AlGaTe₃ (Cc, No. 9), +1% isotropic strain within the (100) plane by HSE06 → calculated band gap E_g 1.22 eV